DFT results

Formula  Symmetry  Case  Method  Remark  Result
bixbyite diindium trioxide  #206  (Zr(In)–Oᵢ) defect complex, net charge -1, at the In lattice position having 6 O atoms 2.13 to 2.23 Å away  DFT-r2SCAN  -  Bader charge of O (one atom 1.0 Å from the defect's centre) -1.27 e; Bader charge of O (mean over 3 atoms 2.1 Å from the defect's centre) -1.31 e; Bader charge of O (one atom 2.7 Å from the defect's centre) -1.33 e; Bader charge of In (mean over 3 atoms 2.8 Å from the defect's centre) 1.96 e; Bader charge of O (one atom 3.0 Å from the defect's centre) -1.32 e; Bader charge of O (one atom 3.2 Å from the defect's centre) -1.28 e
monoclinic HfO2  P21/c  W on Hf's site next to interstitial O, charge +1, spin 1/2, about C1 symmetry, nucleus: O with 3 Hf at 2.05 to 2.11 Å, 4.35 Å from the atom with the most spin  DFT-HSE06  this charge is never the stable one; the sign means little, as η is near 1  quadrupole coupling eQVzz/h of ¹⁷O 0.92 MHz; field-gradient asymmetry η 0.95
MoO2Cl2 adsorbed on fluorinated anatase TiO2(001), with 4.7 terminal F per nm²  -  coverage 0.78 per nm², intact  RPBE-D3//r2SCAN+rVV10  not checked against measurements; the real surface's reconstruction is left out  adsorption energy (negative if bound) -0.86 eV
amorphous Ga₂O₃ (a-Ga₂O₃)  -  Ga atom (bonded to 5 O; to 4 O without the defect; 3.90 Å from the defect) at interstitial H (charge -1; as H on metal; nearest metals Ga at 1.6 Å, Ga at 1.8 Å, Ga at 3.3 Å, Ga at 3.3 Å and Ga at 3.4 Å)  DFT-r2SCAN  not checked against measurements; a learned potential made the glass; usually not the lowest form at this charge; without the cell's charged background, about 0.2 eV higher per unit of positive charge; with the core hole its sign may differ  initial-state Ga 1s binding-energy shift (relative to its element's mean in the defect-free film) -0.27 eV; initial-state Ga 1s binding-energy shift (relative to the same atom without the defect) -0.32 eV
product complex of the gas-phase protolysis RuCp2 + CH3CH2OH → Ru(CH3CH2O)Cp + CpH  -  singlet state  ωB97X-D3(BJ)  -  entropy at 298 K and 1 bar relative to the separated reactants -161.5 J/(mol K); total Hirshfeld charge on the first reactant's atoms 0.29 e
MoN (molybdenum mononitride)  #62  point defect Cr(Mo), chemical-potential range limited by precipitation of the pure elements or by vacancies forming spontaneously, without other compounds as competing phases  optB86b-vdW on r2SCAN geometries  not checked against measurements; the perfect host can distort, which makes this less sure  solution energy (Mo-rich, Cr from bulk Cr) 0.13 eV; solution energy (N-rich, Cr from bulk Cr) -0.94 eV
Si(111) with an on-top H monolayer (one per top Si) in which I replaces H at an areal density of 2.6 nm⁻²  -  recoil ejection of SiI from the surface, SiI with 3 Si-Si bonds to the surface given 29.13 eV of translational energy straight out along the normal, its Si starting 2.48 Å under the highest atom, single run in a 1.15 nm² cell at 0 K  r2SCAN molecular dynamics  -  gain in potential energy (at 8.78 fs) 0.86 eV; gain in potential energy (at 17.82 fs) 2.70 eV; gain in potential energy (at 27 fs) 4.39 eV; gain in potential energy (at 36.32 fs) 5.54 eV; gain in potential energy (at 45.8 fs) 6.46 eV; gain in potential energy (at 55.47 fs) 7.40 eV
cubic Y2O3  Ia-3  Cl on O's site, charge -1, spin 1, about C1 symmetry, nucleus: Y with 5 O at 2.18 to 2.45 Å and 1 Cl at 2.66 Å, with the most spin  DD-PBE0 on HSE06 geometries  hardly checked against measurements for such a metal; the orbital term is left out, and may be large; the isotropic part lacks core polarization  isotropic ⁸⁹Y hyperfine coupling a -44.6 MHz; axial ⁸⁹Y hyperfine coupling b (A∥ = a + 2b) -2.47 MHz
bare InP(110) surface  -  etch step (*P)2(*PBr)InBr → the surface without it + InBr(g) (InBr leaving; once the site has reacted with 1 Br2), surface unit cell of 1.47 nm²  RPBE//r2SCAN+rVV10  not checked against measurements; a lower path may exist; a spin crossing wasn't calculated  activation barrier 2.07 eV; overall barrier (largest rise from any state to a later one, desorption included) 2.07 eV
single iron adatom at a close-packed step of Ta(110)  -  -  transition-state theory on RPBE with PBEsol's prefactor  the same calculation in r2SCAN+rVV10 missed its lab check on barriers  rate per path of hopping on the terrace (25 °C) 89000 s⁻¹; rate per path of hopping on the terrace (100 °C) 2.8e+06 s⁻¹; rate per path of hopping on the terrace (250 °C) 1.4e+08 s⁻¹; rate per path of hopping on the terrace (400 °C) 1.3e+09 s⁻¹
HfZrO₄ (hafnium zirconate)  #7  point defect C(O), at an O site coordinated by 2 Hf and 2 Zr (mean distance 2.19 Å), magnetic moment 1 μB in charge state +3 and 0 μB in charge state +2  DD-r2SCAN  it has rearranged away from the named sites; such barriers missed their lab check, and real ones can be far lower  classical capture barrier from the configuration-coordinate curves (electron capture at charge +3) 0.99 eV; Marcus capture barrier (electron capture at charge +3) 0.70 eV
Al₇BN₈  #8  point defect Gd(B), ordered alloy, elemental reference states for all atomic chemical potentials  DFT-HSE06  the guest's 4f shell is frozen; not checked against measurements  formation energy with Fermi level in mid gap -1.78 eV; most stable charge with Fermi level in mid gap 0.00 e; formation energy with Fermi level at valence band top (charge 0) -1.78 eV
amorphous In-Ga oxide (In:Ga = 1:2)  -  O atom (bonded to 3 In; 3.15 Å from the defect) at an O vacancy (charge +2; the missing O was bonded to 3 Ga; nearest metals Ga at 2.0 Å, Ga at 2.1 Å, Ga at 2.2 Å, In at 3.2 Å and Ga at 3.7 Å)  HSE06 on r2SCAN geometries  such values missed their lab check; a learned potential made the glass; includes a lasting rearrangement of the glass  quadrupole coupling C_Q of ¹⁷O 5.61 MHz
interstitial H in amorphous In-Si-O with an In/Si atomic ratio of 14/1  -  152-atom model no. 2, EF = E_CBM, chemical potential from ½H₂  DFT-r2SCAN  a learned potential made the glass; not checked against measurements  formation energy at the most stable site (charge +1) -1.64 eV; formation energy at the most stable site (charge -1, counting only the hydride at -1) 1.22 eV
non-crystalline WO₃  -  one N2 molecule, at the bottleneck in one periodic cell, closest contact 3.12 Å between N of the gas and O of the glass, opening centred 3.34 Å from the nearest atom of the undisturbed structure  transition-state theory on r2SCAN+rVV10  not checked against measurements; a learned potential made the glass; its cells are open ones, with large voids; the gas only turns or shifts at the saddle; the barrier is only a lower bound for its path; a lower path may be missing; uncertain by an order of magnitude or more; a real film may be far more permeable  log10 of the permeability in mol/(m s Pa) (that cell's, dilute gas, 25 °C) -10.9; log10 of the permeability in mol/(m s Pa) (that cell's, dilute gas, 200 °C) -11.6; log10 of the permeability in mol/(m s Pa) (that cell's, dilute gas, 400 °C) -11.8
O interstitial near the amorphous Al₂O₃/amorphous In₃GaZn₂O₈ interface  -  2.6 Å into amorphous In₃GaZn₂O₈ from interface 2, bonded to 1 O + 1 Zn at charge +1 and to 1 Ga + 1 In + 1 Zn at charge -2  DFT-r2SCAN  one site in one model; not converged with the cell's size; its depth differs with its charge; the same calculation in HSE06 missed its lab check  effective correlation energy U (charge 0) 0.41 eV
N on Si's site with added H near the interface of SiO2 on Si0.75Ge0.25(001) strained to Si  -  2.4 Å deep in Si₀.₇₅Ge₀.₂₅, measured from interface 1  HISS  one site in one model; includes a wider rearrangement of the stack; the same calculation in HSE06 missed its lab check  transition level above valence band of Si0.75Ge0.25 (+1/0) 0.07 eV; transition level above valence band of Si0.75Ge0.25 (0/-1) 0.89 eV
Ni2Al3  P-3m1  D513 structure, in tension along [10-10], other stresses relaxed  RPBE  the same calculation in r2SCAN missed its lab check  ideal tensile strength (first peak of the true stress) 16.6 GPa
the aqueous cleavage of the Si-O bond of SiH(CH3)2-OSiH3 (a cluster model of a silylated oxide or low-k film) by F⁻  -  3 further explicit waters, etchant at 1 mol/L, associative path  ωB97M-V/C-PCM//B3LYP-D4  this method missed its lab check; the change with temperature is unreliable  log10 of the Eyring rate per bond in s⁻¹ (80 °C, 1 mol/L of etchant) 1.0
alpha-Al2O3  R-3c  Mg on Al's site next to interstitial Cu, charge -1, spin 1/2, about C3 symmetry, nucleus: O with 4 Al at 1.81 to 2.00 Å, 4.38 Å from the atom with the most spin, mean of 3 alike  DD-PBE0 on HSE06 geometries  this charge is never the stable one; the sign means little, as η is near 1  quadrupole coupling eQVzz/h of ¹⁷O -2.24 MHz
Pt interstitial in a-TaC  -  initially placed in the largest voids and relaxed, averaged over sites  PBEsol on r2SCAN geometries  not checked against measurements; a learned potential made the glass; the glass settled further at some sites  solution energy (against bulk Pt) -0.90 eV
AlBrCl₃* → AlBrCl₂* + Cl* on D0₂₃-ZrAl₃(110), Al-terminated  -  -  harmonic transition-state theory on optB88-vdW//rev-vdW-DF2  the same calculation in rev-vdW-DF2 missed its lab check on barriers; only an estimate, as no saddle converged; a reactant or product has no intact minimum  log10 of the backward rate constant in s⁻¹ (300 °C, per site at unit coverages) 8.5
amorphous SiO2 with 4.1 OH per nm²  -  band of the bend of OH bonded to Si (the higher in wavenumber of 2 such; one mode per cell) at the reacting site after the step O-H* + SiMe3(OMe) → O-SiMe2(OMe)* + CH4, 1.5 nm² cell  DFT-PBEsol  not checked against measurements; one small patch, and a learned potential made the glass; the product may have lower forms  infrared intensity (per cell, field normal to the surface) 28 km/mol
gallium(III) antimonide-I  -  (Si(Sb)–Hᵢ) defect complex, charge 0, C3v symmetry, local vibrational mode: the highest of 4, mainly a stretch of Si-H  PBEsol at r2SCAN's lattice  rough, as the stretch pulls hard on its neighbours  harmonic wavenumber (64-site cell, one k-point) 1827 cm-1